[DFT-r2SCAN] Ni occupying Si sites at the (011) twin plane in C54 TiSi₂, 0.88 solute atoms per nm², with a the shortest axis and c the longest: nearest-neighbour Ni–Si spacing (minimum) = 2.24 Å, nearest-neighbour Ni–Ti spacing (minimum) = 2.53 Å, net atomic charge of the Ni solute from Bader analysis = -0.63 e, Δδn (normal expansion, relative to clean GB) = 0.00 Å